Crystal; Symmetry; System; Functional; Remark; Result
TaSi2; P3112; Be substituting for Si, 1 in 18; r²SCAN; -; DOS near EF (about ±0.4 eV) 0.261 states/eV per atom
Sc2Zr3C4; C2/m; Ta substituting for Zr (6-fold site), 1 in 9; r²SCAN+SOC; -; DOS near EF (about ±0.4 eV) 0.321 states/eV per atom
monoclinic La2MnNiO6 (010); -; 8.1 Å slab; r²SCAN+rVV10; -; ionization potential 5.44 eV
Zr4MoIr3; I4/mmm; Fe substituting for Ir (site 2 of 2), 1 in 12; r²SCAN; -; "DOS near EF (about ±0.4 eV) 0.426 states/eV per atom; spin polarisation near the Fermi level 7.37 %; total spin moment per cell 0.923 Bohr magnetons; maximum atom-resolved spin moment 1.853 Bohr magnetons"
Zr2WMoC4; P2/m; neutral zirconium antisite on the tungsten site (Zr_W), 32 atoms per supercell; r²SCAN+D3(BJ); -; DOS near EF (about ±0.4 eV) 0.310 states/eV per atom
In2Ga2Al3Sb7; P1; As substituting for Sb (site 3 of 7), 1 in 14; r²SCAN; -; ΔE_sub -0.28 eV
WGe2; I4/mmm; silicon at the germanium position (Si_Ge), 1/18 substitution; GGA-PBEsol; -; ΔE_sub -0.50 eV
Mg9Zr3Zn2Cu22; P31m; pair in the middle configuration; PET-MAD-S 1.6 (machine-learned potential); -; energy change ΔE on forming the pair from isolated defects 0.128 eV
BaLaS2F (100); P4/nmm; 4.2 Å slab; HSEsol; -; electron affinity (EA) 2.91 eV
Pb7S5SeTe; Imm2; neutral sulfur vacancy (V_S) (site 3 of 5), 28-atom supercell, referenced to the pure elements; HSE06; doubtful: it includes the strain energy of another functional's geometry; formation energy 2.03 eV
CsK2Cr3Te6; C2/m; -; r²SCAN; -; "mean interatomic distance between cesium and its 12 nearest neighbouring atoms 3.902 Å; mean interatomic distance between potassium and its 12 nearest neighbouring atoms 3.878 Å"
chalcopyrite MgSiAs2; I-42d; scandium at the magnesium position (Sc_Mg), 1/16 substitution; HSE06; doubtful: it includes the strain energy of another functional's geometry; ΔE_sub 0.34 eV